Calculated properties

bare (111) slab of bixbyite-phase In2O3, surface In atom (bonded to 4 O, and to Cl of the adsorbate; 0.8 Å below the adsorbate-free surface's top heavy atom) beside reacted TiCl4 (split into Cl3Ti (on In and O) and Cl (on In)), coverage 0.56 × 10¹⁴ cm⁻² / r2SCAN ΔSCF on r2SCAN+rVV10 geometries (remark: its lab check passed, but had no case like this; its calibration, in a metal, may not carry over; other products may be lower) / In 3d5/2 core ionization energy (relative to the vacuum level of the surface with no adsorbate, calibrated using one experimental peak): 449.61 eV